DFT results

[DFT (r2SCAN)] HfTaCAs in P6₃mc, no. 186: elastic shear modulus = 139 GPa, Young's modulus = 340 GPa, Poisson ratio = 0.23, mass density = 12.5 g/cm3, hydrostatic bulk modulus = 207 GPa, universal anisotropic index = 0.25
[r2SCAN+rVV10] NpSbTe₄ in C2/m, no. 12, 121Sb Mössbauer spectrum: Sb isomer shift δ (vs. InSb) = -4.10 mm/s, eQV_zz(Sb) = -2.25 mm/s, V_zz at the Sb nucleus = 5.12 ×10²¹ V/m², η of the EFG at Sb = 0.13
[DFT (r2SCAN)] MnSnS₂ in R3̄m, no. 166 (remark: metallic, and in good metals electrons carry most of the heat): B/G ratio = 3.42, speed of longitudinal sound waves = 4.28 km/s, shear sound velocity = 1.96 km/s, Debye sound velocity v_D = 2.21 km/s, T_D = 237 K, minimum lattice contribution to the thermal conductivity = 0.59 W m⁻¹ K⁻¹
[r2SCAN+rVV10] C20H12N2O4Pb in P-1: m_e* = 4.10 m_e
[DFT (r2SCAN)] SrSn(PO₄)₂ in C2/m, no. 12: m_e* along b = 0.50 m_e, conduction-band effective mass at 13° from the a axis = 0.78 m_e, electron effective mass at 13° from the normal to the ab plane = 0.85 m_e
[DFT (r2SCAN)] LaVFe₁₁ in Imm2, no. 44: ΔH_f = 0.0 eV/atom
[DFT (r2SCAN)] Ca₂PdInO₆ in P2₁/c, no. 14: K_0 = 154 GPa
[r2SCAN+rVV10] Rb3CuHg2Cl8 in P-3m1: electron effective mass for density of states calculations = 0.44 m_e, N_C (300 K) = 7.3e+18 per cm³, energy of the next conduction band above the lowest one = 0.98 eV, hole effective mass m_h* = 2.7 m_e, m_h* (DOS) = 12 m_e, effective valence band density of states (300 K) = 1.1e+21 per cm³
[DFT (r2SCAN)] Ca₂NiRh₂ in Immm, no. 71: magnitude of the Ni quadrupole coupling constant = 14.6 MHz, highest Ni NQR frequency = 7.79 MHz, V_zz at the Rh nucleus = 3.31 ×10²¹ V/m², η of the EFG at Rh = 0.33
[DFT (r2SCAN)] foordite tin niobate: E(VB) − E(VB−1) = 1.00 eV
[r2SCAN+rVV10] K₂MoOS₃ in Pnma, no. 62: electron effective mass for density of states calculations = 1.5 m_e, N_C (300 K) = 4.5e+19 per cm³, energy of the next conduction band above the lowest one = 0.03 eV, hole effective mass m_h* = 1.9 m_e, m_h* (DOS) = 3.2 m_e, effective valence band density of states (300 K) = 1.4e+20 per cm³
[DFT (r2SCAN)] LaPd₃O₄ in Pm3̄n, no. 223: V_zz at the La nucleus = 0.00 ×10²¹ V/m², V_zz at the O nucleus = -11.0 ×10²¹ V/m², η of the EFG at O = 0.00, magnitude of the O quadrupole coupling constant = 6.82 MHz, highest O NQR frequency = 2.05 MHz
[DFT (r2SCAN)] Ba₃LaIrO₆ in R3̄c, no. 167: V_zz at the Ba nucleus = -12.0 ×10²¹ V/m², η of the EFG at Ba = 0.99, magnitude of the Ba quadrupole coupling constant = 68.2 MHz, highest Ba NQR frequency = 39.3 MHz, V_zz at the La nucleus = -39.2 ×10²¹ V/m², η of the EFG at La = 0.00
[DFT (r2SCAN)] RbLiTiO₃ in Cmcm, no. 63: m_e* = 2.10 m_e
[r2SCAN+rVV10 shifted to the HSE06 gap] LiCuPaTe₃ in Cmcm, no. 63: theoretical energy difference ΔE (absorption onset minus band gap) = 0.01 eV, direct absorption onset at α = 10 μm⁻¹ = 1.00 eV, ideal PCE at 0.5 μm absorber thickness (direct transitions only) = 29.7 %
[r2SCAN+rVV10] Ba₅GaAt₅ in C2/m, no. 12: volume = 50 Å³/atom
[r2SCAN+U+rVV10] CsKFe2Cl8 in C2/m: m* of holes at 10° from the normal to (100) = 2.2 m_e, m*_h,b = 4.4 m_e, hole effective mass m_h* at 10° from [001] = 11 m_e
[r2SCAN + spin-orbit coupling] Cs₂HgTe in Fm3̄m, no. 225: valence-band spin-orbit splitting Δ_SO = 0.62 eV, valence-band spin-splitting energy = 0.00 meV, valence-band linear Rashba/Dresselhaus spin-splitting coefficient = 0.00 eV Å, spin splitting Δ_CB = 0.00 meV, conduction band spin splitting parameter α_c = 0.00 eV Å
[DFT (r2SCAN)] Zr₂Rh₃Si₄ in Cmce, no. 64: volume = 15 Å³/atom
[DFT (r2SCAN)] Y₂In₃Ga₃ in Pmmm, no. 47: ΔH_f = -0.5 eV/atom
[DFT (r2SCAN)] RbTlMgF₄ in I4mm, no. 107: E(VB) − E(VB−1) = 1.58 eV
[DFT (r2SCAN)] Ca8Rh3Pt2 in Cmmm: real dielectric function ε_1(633 nm) = -5.0, imaginary part of the dielectric function at 633 nm = 14
[r2SCAN+rVV10] La₅AgBi₃ in P6₃/mcm, no. 193: J_s = 0.068 T, spin polarization ratio at the Fermi level = -5 %
[r2SCAN+U] BaMn(PO₄)₂ in P3̄, no. 147: ΔH_f = -2.6 eV/atom
[DFT (r2SCAN)] PdAuF6 in P-1: m_h* (DOS) = 4.7 m_e, effective valence band density of states (300 K) = 2.5e+20 per cm³, energy offset ΔE to the next same-spin valence band = 0.20 eV
[DFT (r2SCAN)] BaCm₂Si₂S₈ in Cc, no. 9: average atomic basin volume of barium from Bader analysis = 27.1 Å³, average Bader volume of Cm = 20.2 Å³, average atomic basin volume of silicon from Bader analysis = 5.5 Å³, average atomic basin volume of sulfur from Bader analysis = 30.2 Å³
[DFT (r2SCAN)] TiSn in Pnma, no. 62: volume-specific absorption cross-section σ_abs/V of a small sphere in H₂O (400–700 nm) = 15 μm²/μm³, volume-specific absorption cross-section σ_abs/V of a small sphere in H₂O (700–1350 nm) = 5.8 μm²/μm³
[r2SCAN+U] AgNiAuO4 in Imma: J_s = 0.23 T, spin polarization ratio at the Fermi level = 34 %
[DFT (r2SCAN)] Zr3AuAl3 in Cmcm: volume = 19 Å³/atom
[DFT (r2SCAN)] pentatitanium trisilicide in I4/mcm, no. 140: Si–Si nearest-neighbor distance = 2.40 Å, minimum Ti–Si interatomic distance = 2.56 Å
[r2SCAN shifted to the HSE06 gap + spin-orbit coupling] YbSiN₂ in P2₁/c, no. 14: n (λ = 589 nm, E at 14° to c) = 2.70, refractive index n along [010] at λ = 589 nm = 2.70, refractive index at 589 nm in a direction 35° from the a axis = 2.81
[DFT (r2SCAN)] Ba₃Eu₂MoO₉ in C2/m, no. 12: average atomic basin volume of barium from Bader analysis = 24.1 Å³, average atomic basin volume of europium from Bader analysis = 14.5 Å³, average atomic basin volume of molybdenum from Bader analysis = 8.4 Å³, average atomic basin volume of oxygen from Bader analysis = 14.5 Å³